r²SCAN+U predicts that Na3Cr3MoO8 (C2/m) has a distance to the next valence band of its spin of 0.00 eV.
r²SCAN gives Ca₂In₉Sn intermetallic (P4/mmm) an absorption of a small sphere in water (400 to 700 nm) of 7.6 μm²/μm³ and an absorption of a small sphere in water (700 to 1350 nm) of 1.3 μm²/μm³.
r²SCAN gives NbPtGa₂ intermetallic (P4/mmm) a reflectance (450 nm) of 50 %, a reflectance (550 nm) of 52 %, a reflectance (633 nm) of 52 % and a reflectance (650 nm) of 51 %.
r²SCAN+rVV10 predicts that Cs2Tl12O7 (P-3) has a mean Bader basin volume (Cs) of 33.2 Å³, a mean Bader basin volume (Tl) of 29.7 Å³ and a mean Bader basin volume (O) of 13.5 Å³.
r²SCAN+rVV10 gives Mn₂Ga₂S₅ (manganese gallium sulfide) (P-3m1) an electron density of states mass of 0.28 m_e, an effective density of conduction states at 300 K of 3.7e+18 per cm³, a distance to the next conduction band of its spin of 0.27 eV, a hole mass of 1.0 m_e, a hole density of states mass of 1.8 m_e and an effective density of valence states at 300 K of 6.3e+19 per cm³.
r²SCAN gives Ta₄Co₂C (tantalum cobalt carbide) (Fd-3m) a states at the Fermi level per eV per atom of its element (Ta 5d) of 0.49, a states at the Fermi level per eV per atom of its element (Co 3d) of 0.85 and a states at the Fermi level per eV per atom of its element (C 2p) of 0.087.
r²SCAN+U gives Na₃O₁₂S₃V (P-1) a magnetisation of 0.099 T.
r²SCAN+rVV10 gives GaUBr₆ (gallium uranium bromide) (C2/m) an electron mass (along c) of 1.9 m_e.
r²SCAN predicts that La₂PtGa₇ intermetallic (P4mm) has a bulk modulus of 85 GPa.
r²SCAN gives Y₈In₂Ga intermetallic (C2/m) a mean Bader basin volume (Y) of 23.4 Å³, a mean Bader basin volume (In) of 44.6 Å³ and a mean Bader basin volume (Ga) of 41.6 Å³.
r²SCAN predicts that BaCu₂Sn₂ intermetallic (I4/mmm) has an interband ε2 (3 eV) of 9.3 and an interband ε2 (5 eV) of 6.6.
r²SCAN gives CrCo₄Ni intermetallic (P4/mmm) a field gradient Vzz (Cr) of 0.23 ×10²¹ V/m², a field gradient's asymmetry (Cr) of 0.00, a quadrupole coupling size (Cr) of 0.844 MHz, a highest NQR line (Cr) of 0.422 MHz, a field gradient Vzz (Ni) of -0.53 ×10²¹ V/m² and a field gradient's asymmetry (Ni) of 0.00.
r²SCAN predicts that LaHo₃S₆ (lanthanum holmium sulfide) (P2₁/m) has a mean Bader basin volume (La) of 20.6 Å³, a mean Bader basin volume (Ho) of 15.3 Å³ and a mean Bader basin volume (S) of 28.5 Å³.
r²SCAN+rVV10 predicts that CeNdBr₅ (cerium neodymium bromide) (P2₁/m) (remark: 4f levels left out) has a calculated least direct gap of 0.39 eV.
r²SCAN gives the Mössbauer hyperfine parameters of 189Os in NdOs₂B₂ (neodymium osmium boride) (Fddd) an isomer shift against a source of ¹⁸⁹Ir (Os) of -0.83 mm/s.
r²SCAN+rVV10 gives CsKCdCl₄ (cesium potassium cadmium chloride) (P2₁/m) a nearest neighbours (Cd–Cl) of 2.44 Å, a nearest neighbours (K–Cl) of 3.12 Å and a nearest neighbours (Cs–Cl) of 3.36 Å.